DFT results

## low-cristobalite SiO2(101) (single-silanol coverage: 4.9 nm⁻²), band of the bend of OH bonded to Si (mixed with the Si-O stretch of OH bonded to Si; one mode per cell) at the reacting site after the step O-MoCl4* + N2H4 → O-MoCl3(NHNH2)* + HCl (earlier: MoCl5 binds at O-H and loses Cl as HCl), cell area 1.6 nm²
rev-vdW-DF2 results
remark: not checked against measurements; the product may have lower forms
infrared intensity per cell for polarization perpendicular to the surface: 14 km/mol

## oxygen monovacancy in the near-interface region of HfO2/SiO2 on (001) Si0.5Ge0.5 under Si-matched in-plane strain, 1.1 Å into the amorphous SiO2 from interface 1, the upper (001) face of Si0.5Ge0.5 against SiO2, total charge 0, reaction: Si-Si + H2O → Si-OH + H-Si
HISS + transition-state theory with a kT/h prefactor results
remark: one path at one site in one model; may include a change elsewhere in the stack; not checked against measurements
log10 of the ZPE-corrected forward rate constant in s⁻¹ at 125 °C: 8.6
log10 of the ZPE-corrected forward rate constant in s⁻¹ at 400 °C: 10.6
zero-point-corrected log10 of the reverse reaction rate in s⁻¹ at 125 °C: -27.4
zero-point-corrected log10 of the reverse reaction rate in s⁻¹ at 400 °C: -10.7

## single Ti atom adsorbed on the Cu(110) surface at a biaxial tensile strain of 1.5%
transition-state theory on RPBE with r²SCAN+rVV10's prefactor results
remark: not checked against measurements; the adatom is metastable, as it's lower once it enters or rearranges the surface
jump rate per path in the next-easiest direction after the easiest at 25 °C: 2.9e-12 s⁻¹
jump rate per path in the next-easiest direction after the easiest at 100 °C: 2.1e-07 s⁻¹
jump rate per path in the next-easiest direction after the easiest at 250 °C: 0.070 s⁻¹
jump rate per path in the next-easiest direction after the easiest at 400 °C: 81 s⁻¹

## hafnium oxide (HfO2) [Pca2_1], La_Hf-Y_Hf complex, charge -1, spin 1/2, about C1 symmetry, nucleus: O with 1 O at 2.12 Å, 3 Hf at 2.18 to 2.23 Å and 1 Y at 2.40 Å, 2.12 Å from the atom with the most spin
HSE06 results
remark: this charge is never the stable one; the electron may be partly the host's own
¹⁷O Fermi contact term: -65.8 MHz
uniaxial hyperfine constant b of the oxygen-17 nucleus (A∥ = a + 2b): -58.9 MHz
e²qQ/h for ¹⁷O: -5.67 MHz
quadrupole asymmetry parameter: 0.47
Voronoi atomic spin population ρ: 0.356 electrons
local s-channel spin population (PAW-sphere projection): 0.010 electrons